According to HSE06@PBE, a 2D sheet of Ga2NCl has an electron affinity of 3.23 eV. According to r2SCAN, SrZrPt2Ga2 in Imm2 (at 0.5 GPa) has a mean atomic volume of 20.2 A^3/atom. According to PBEsol, RhCuAl4 in P4/mmm has a mean atomic volume of 16.3 A^3/atom. At the PBE level, Ba2BiTaO6 in R-3 (+1% uniaxial strain along [1-100]) (remark: doubtful: the cells may differ in a second way, such as a distortion that only some of them made, so their differences needn't come from the stated change) shows a unit-cell parameter c of 14.86 Å, a theoretical density of 7.817 g/cm3, a nearest-neighbor distance averaged over all atoms of 2.190 Å, a shortest bond length from Bi to its first coordination sphere of 2.369 Å, a maximum distance from Bi to its first-shell neighbors of 2.375 Å and an average lateral strain of -0.406 %. At the PBEsol+SOC level, L12 ScGa3 in Pm-3m shows a density of states N(E) averaged over approximately EF ± 0.2 eV of 0.410 states/eV per atom. According to PBEsol, HfZrN2 in P-6m2 (-0.75% uniaxial strain along [1-100]) has a density of states N(E) averaged over approximately EF ± 0.2 eV of 0.260 states/eV per atom, a strain energy per atom of 0.990 meV per atom and a uniaxial tensile stress (negative in compression) of -3.503 GPa. At the WC level, a 2D sheet of CdI2 (+1% biaxial strain in its plane) shows an average electron effective mass of 0.48 m0. According to PET-OMAD-S (machine-learned potential), Pb4SnS5 in I4/mmm has a mean atomic volume of 25.3 A^3/atom. At the PBE+D3(BJ) level, BiSbSe2Te in R3m shows a mean atomic volume of 28.8 A^3/atom. According to PBEsol, Pb3ZnS4 in R-3m (at 6 GPa) has a mean atomic volume of 21.3 A^3/atom. At the PBEsol level, MgS in P63mc (started as P63mc) shows a cell parameter a of 4.003 Å, a unit-cell parameter c of 26.02 Å, a theoretical density of 2.074 g/cm3, a nearest-neighbor distance averaged over all atoms of 2.446 Å and a minimum pair distance r_min around Mg sites of 2.443 Å. Measurements on MgS (Fm-3m) find a density of 2.68 g/cm³ (pycnometry). At the SevenNet-0 (machine-learned potential) level, La2NiIn5Ga5 in I-4m2 (+0.8% biaxial strain in the (001) plane) shows a strain energy per atom of 0.586 meV per atom and a half-trace of the in-plane stress tensor (compression negative) of 0.494 GPa.